Calculated properties

| compound | theory | remark | 0 K dissociation energy [eV] |
|---|---|---|---|
| gas-phase dissociation AsH2(SiMe3)⁺ → AsH2 + SiMe3⁺ | ωB97M-V//ωB97X-D3(BJ) | not checked against measurements | 0.92 |
| gas-phase dissociation MnMe2⁺ → MnMe + CH3⁺ | ωB97M-V//ωB97X-D3(BJ) | not checked against measurements; a ground state's spin is unsure | 4.80 |
| gas-phase dissociation ZnMe2(PMe3)⁺ → ZnMe(PMe3) + CH3⁺ | ωB97M-V//ωB97X-D3(BJ) | not checked against measurements | 5.67 |
| removal of one neutral iodine atom from GeClI3⁺ in vacuum to leave GeClI2⁺ | ωB97M-V//ωB97X-D3(BJ) | not checked against measurements | 0.79 |
| loss of Br⁻ from gaseous GeCl2Br⁻ to give GeCl2 | ωB97M-V//ωB97X-D3(BJ) | not checked against measurements | 1.90 |
| gas-phase dissociation ScCl2(SMe)⁻ → ScCl(SMe) + Cl⁻ | ωB97M-V//ωB97X-D3(BJ) | not checked against measurements; unsure, as CCSD(T) disagrees | 3.30 |
| gas-phase dissociation of the loosely bound Fe(CO)3(OH2)⁻ complex into Fe(CO)3⁻ and H2O | ωB97M-V//ωB97X-D3(BJ) | not checked against measurements; the double hybrid and the other functionals disagree; a ground state's spin is unsure | 0.32 |
| gas-phase dissociation SnF4(NHMe2)⁻ → SnF3(NHMe2) + F⁻ | ωB97M-V//ωB97X-D3(BJ) | not checked against measurements | 2.91 |